Crystal; Space group; System; Theory; Remark; Result
RuP3O9; P-1; -; DFT (r2SCAN); -; average volume per atom 14.1 Å3/atom
Hf2(CN2)N2; P-3m1, #164; hafnium vacancy (VHf); hybrid DFT (HSE06); -; "trap level E_t − E_v (+4/+2) 0.95 eV; trap depth E_c − E_t (+4/+2) 2.59 eV"
HfZrO4; Pc; Si on Hf's site next to a vacancy of Zr, an ordered alloy; hybrid DFT (HSE06); "Si_Hf–v_Zr(0) can rearrange into a lower defect; the host may rearrange around Si_Hf–v_Zr(0); Si_Hf–v_Zr can rearrange into a lower defect; v_Zr(0) can rearrange into a lower defect; the host may rearrange around v_Zr(0); v_Zr can rearrange into a lower defect"; pair binding energy (isolated defects minus complex) for Si_Hf^{0} + V_Zr^{0} ⇌ (Si_Hf-V_Zr)^{0} 0.76 eV
Hf2ON2; P1, #1; oxygen vacancy (VO), Wyck. 1a, frac. coords. 0.52 0.99 0.7; r²SCAN with HSE06 band edges; further charges may be stable; emission FWHM at 300 K for hole capture in charge state +1 0.52 eV
(001)-oriented VOF3 surface; P21/c, #14; F termination above F, from the bulk band edges; r²SCAN+rVV10; -; VBM depth below vacuum 10.34 eV
Li2CN2; I4/mmm; P on N's site; r²SCAN with HSE06 band edges; -; "trap level E_t − E_v (+1/0) 1.12 eV; trap depth E_c − E_t (+1/0) 3.77 eV"
4H-SiC; -; oxygen–fluorine complex (O_i–F_i); DFT (r2SCAN); -; "metastable trap level E_t − E_v (+1/0) 0.89 eV; metastable trap level E_t − E_v (0/-1) 0.40 eV"
CaTiSiO5; C2/c; O vacancy, site 4e at 0 0.07 0.25, in the growth that favours it most; r²SCAN with HSE06 band edges; further charges may be stable; formation energy with the Fermi level at midgap -2.02 eV
TaPd2Se3; P21/m; -; r²SCAN+rVV10; -; "E_exf 23.8 meV Å⁻²; energy per atom required to isolate a layer from the bulk 80 meV per atom; monolayer DOS at E_F 0.28 per eV per atom; single-layer work function Φ 5.24 eV; monolayer thickness excluding van der Waals radii 3.74 Å"
(130)-oriented SrCaMgSbP surface; Cmc21, #36; Ca termination above Mg, from the bulk band edges; r²SCAN+rVV10; -; electron affinity 2.19 eV
Ti3TaAl2; P-3m1; (10-10) surface, ending in TiAl over TiTa; DFT (r2SCAN); -; "surface relaxation Δz of the outer Ti atoms (relative to the slab center, outward positive) 0.00 Å; surface relaxation Δz of the outer Al atoms (relative to the slab center, outward positive) -0.05 Å"
Ca2LaNbO6; Pc, #7; lanthanum-on-niobium antisite (LaNb); hybrid DFT (HSE06); further charges may be stable; "trap level E_t − E_v (+3/+2) 0.24 eV; trap depth E_c − E_t (+3/+2) 4.86 eV; trap level E_t − E_v (+2/-2) 1.47 eV; trap depth E_c − E_t (+2/-2) 3.63 eV"
Si; -; oxygen diffusing interstitially, q=0; RPA+ on r²SCAN's orbitals; "At the highest saddle the closed shell isn't the lowest electronic state; r2SCAN's gap at that k-point is only 0.43 eV in one structure, and the RPA is unsure at small gaps"; E_m (3D) 2.60 eV
cubic diamond (C); -; phosphorus–aluminum complex (PC–AlC); DFT (r2SCAN); -; "trap level E_t − E_v (+2/+1) -0.19 eV; trap level E_t − E_v (+1/0) 0.35 eV; trap level E_t − E_v (0/-2) 4.64 eV"
MgCdSi2As4; I-4, #82; substitutional indium impurity at the cadmium site (InCd); hybrid DFT (HSE06); -; "trap level E_t − E_v (+1/0) 1.86 eV; trap depth E_c − E_t (+1/0) 0.03 eV"
orthorhombic LaGaO3; Pnma; (001) surface, ending in 2 O over O; DFT (r2SCAN); -; specific surface energy 1.38 J/m^2
SrCuAs2O7; P21/c, #14; neutral strontium vacancy (VSr), in the strontium-rich limit; DFT (r2SCAN); -; "formation energy without structural relaxation 11.88 eV; change in total magnetization 2 μB"
Mg4B6O13; I-43m, #217; -; DFT (r2SCAN); -; formation energy per atom -2.78 eV per atom
Sr2Zr7O16; R-3; Zr vacancy, site 18f at 0.0 0.37 0.89; r²SCAN with HSE06 band edges; -; "trap level E_t − E_v (+1/0) 1.49 eV; trap depth E_c − E_t (+1/0) 4.18 eV; trap level E_t − E_v (0/-1) 1.76 eV; trap depth E_c − E_t (0/-1) 3.91 eV"
MgIr2O6; P42/mnm; -; DFT (r2SCAN); -; cohesive energy E_c including the spin-orbit interaction 4.88 eV per atom
(010)-oriented C8H12MnN10O2 surface; Cc, #9; H termination above H, H, H, 2 C, NH, N (out of ON2), C, C, H, N, ON (out of ON2), N, Mn and H, from the bulk band edges; r²SCAN+rVV10; -; VBM depth below vacuum 4.19 eV
HfP2S6; Fdd2, #43; sulfur vacancy (VS), 16b (0.01, 0.22, 0.99); hybrid DFT (HSE06); From another starting structure this defect rearranged the whole cell, so a lower form exists, its energies are upper limits, and its levels may be wrong; "trap level E_t − E_v (+1/0) 0.08 eV; trap depth E_c − E_t (+1/0) 3.17 eV"
baddeleyite-type HfO2; -; yttrium–lutetium complex (YHf–LuHf); hybrid DFT (HSE06); "the host may rearrange around Lu_Hf–Y_Hf(+2); the host may rearrange around Y_Hf(+1)"; pair binding energy (isolated defects minus complex) for Lu_Hf^{+1} + Y_Hf^{+1} ⇌ (Lu_Hf-Y_Hf)^{+2} 1.12 eV
SrS3; Aea2, #41; substitutional nitrogen impurity at the sulfur site (NS), 8b (0.14, 0.17, 0.64); r²SCAN+rVV10 with HSE06 band edges; further charges may be stable; "trap level E_t − E_v (0/-1) 1.04 eV; trap depth E_c − E_t (0/-1) 0.99 eV"